Computed values

Formula, Space group, Method, Density [g/cm³], Energy above competing phases [meV/atom], Cohesive energy [eV/atom], expt.
SrI2, Pbca, r²SCAN+rVV10, 4.59, -691, 3.56, "density 4.55 g/cm³, cohesive energy 3.23 eV per atom (heats of formation)"
Zr2OSe3, P-3m1, r²SCAN+rVV10, 5.55, 25, 5.92, -